According to HISS, the (10-10) surface plane of hexagonal Sr3RhIn3Sn2 (No. 189) (20.0 Å film) (remark: doubtful: it includes the strain energy of another functional's geometry) has a γ_surf of 0.69 J/m2.
According to r2SCAN, the (110) surface plane of orthorhombic WMo2Ge4Si2 (No. 42) (8.0 Å film) has a γ_surf of 1.98 J/m2.
At the r2SCAN+SOC level, the (11-20) surface of Cs2TcF6 (P-3m1) (12.4 Å film) (remark: doubtful: it includes the strain energy of another functional's geometry) shows a γ_surf of 0.31 J/m2.
At the PET-OMat-S (machine-learned potential) level, the (010) surface of Pb5Se3Te2 (Immm) (6.3 Å film) shows a γ_surf of 0.08 J/m2.
According to WC, the (10-10) surface of Mg6Rh2Pd (P-3m1) (7.8 Å film) (remark: doubtful: it includes the strain energy of another functional's geometry) has a γ_surf of 1.39 J/m2.
At the MS0 level, the (100) surface plane of tetragonal KAg2PSe4 (No. 121) (6.8 Å film) (remark: doubtful: it includes the strain energy of another functional's geometry) shows a γ_surf of 0.13 J/m2.
At the MACE-MPA-0 (machine-learned potential) level, the (11-20) surface plane of rhombohedral LaZnPS (No. 166) (6.5 Å film) shows a γ_surf of 0.59 J/m2.
According to LDA, the (010) surface of Sb2Se3 (P21/m) (6.0 Å film) (remark: doubtful: it includes the strain energy of another functional's geometry) has a γ_surf of 0.52 J/m2.
At the optPBE-vdW level, the (100) surface plane of tetragonal CuO (No. 87) (10.3 Å film) (remark: doubtful: it includes the strain energy of another functional's geometry) shows a γ_surf of 0.64 J/m2.
At the PBEsol level, the (110) surface of WIr2Ga (P4/mmm) (4.0 Å film) shows a γ_surf of 2.79 J/m2.
At the GAM level, the (110) surface plane of tetragonal Mg3ScNi4 (No. 123) (6.5 Å film) (remark: doubtful: it includes the strain energy of another functional's geometry) shows a γ_surf of 1.53 J/m2.
According to EAM (force field), the (10-10) surface plane of trigonal Ti3Co2Cu (No. 164) (10.9 Å film) has a γ_surf of 1.91 J/m2.
According to r2SCAN, the (100) surface plane of tetragonal Fe4CoPt3 (No. 139) (7.5 Å film) has a γ_surf of 2.26 J/m2.
According to SevenNet-l3i5 (machine-learned potential), the (100) surface plane of tetragonal AgInGeO4 (No. 82) (5.4 Å film) has a γ_surf of 0.65 J/m2.
At the r2SCAN level, the (311) surface plane of L12 PtNi3 (5.4 Å film) shows a γ_surf of 2.30 J/m2.
According to r2SCAN, the (11-20) surface plane of trigonal V2CoNi2Si4 (No. 156) (3.8 Å film) has a γ_surf of 1.71 J/m2.
According to r2SCAN, the (010) surface plane of orthorhombic Ni2CuAl4 (No. 38) (6.9 Å film) has a γ_surf of 2.03 J/m2.
According to HSE06, the (100) surface of RbNaO (P4/nmm) (10.1 Å film) has a γ_surf of 0.39 J/m2.
At the SOGGA level, the (010) surface of WNiAl (Cmmm) (14.7 Å film) (remark: doubtful: it includes the strain energy of another functional's geometry) shows a γ_surf of 3.52 J/m2.
At the TM level, the (100) surface plane of tetragonal K2MgGeSe4 (No. 121) (11.9 Å film) (remark: doubtful: it includes the strain energy of another functional's geometry) shows a γ_surf of 0.32 J/m2.
At the PET-OMAD-S (machine-learned potential) level, the (010) surface plane of monoclinic HfAu5 (No. 12) (7.9 Å film) shows a γ_surf of 1.57 J/m2.
At the r2SCAN level, the (100) surface plane of tetragonal FePd3 (No. 139) (3.8 Å film) shows a γ_surf of 1.72 J/m2.
According to r2SCAN, the (110) surface plane of orthorhombic SrScCuSeTe2 (No. 63) (11.9 Å film) has a γ_surf of 0.51 J/m2.
At the rVV10 level, the (101) surface plane of tetragonal MgTi (No. 129) (16.4 Å film) (remark: doubtful: it includes the strain energy of another functional's geometry) shows a γ_surf of 1.48 J/m2.